{"formula": "rhombohedral Yb2SI2", "sg": "R-3m", "xc": "r2SCAN+rVV10 shifted to the HSE06 gap", "refractive index perpendicular to the c axis at 589 nm": 2.90, "refractive index along the c axis at 589 nm": 2.79}
{"formula": "C20H14N6PdS4", "sg": "P-1", "xc": "r2SCAN+rVV10 shifted to the HSE06 gap", "index of refraction at 31° to the b-axis for a wavelength of 589 nm": 1.67, "n(589 nm) at 29° from c": 2.88, "principal refractive index at 589 nm (41° from a)": 3.07}